| compound | space group | case | functional | result |
|---|---|---|---|---|
| TaIrGa$_5$ | #123 | with the lattice vectors of ZrIrGa$_5$ | hybrid DFT (HSE06) | density of states N(E) averaged over approximately E$_F$ ± 0.2 eV 0.334 states/eV per atom |
| Zn4SeS3Cl4 | P1 | - | DFT (r2SCAN) | electron effective mass 0.58 m0 |
| TiPt$_2$Ni | #119 | - | PET-OMat-S (machine-learned potential) | formation enthalpy -0.72 eV per atom |
| ZrPt$_2$S$_2$Se$_4$ | #12 | - | HSE06+D3(BJ) | calculated lowest direct bandgap 1.130 eV; hole effective mass (harmonic mean over directions) 0.390 m0; arithmetic mean of the Voigt and Reuss shear moduli 29.54 GPa; Young's modulus E in the Hill approximation 73.99 GPa; isotropic Poisson ratio (VRH) 0.252 |
| NaIrS$_2$ | #166 | - | DFT-LDA | electron effective mass 0.27 m0 |
| TaNb3Co4Si4 | P-43m | - | DFT (PBEsol) | calculated E$_{gap}$ 0.87 eV |
| Sc3InN4 | I4/mmm | - | DFT (r2SCAN) | V/N 11.8 A^3/atom |
| Au$_2$AsPSe$_8$ | #1 | - | DFT-LDA | electron effective mass 0.50 m0 |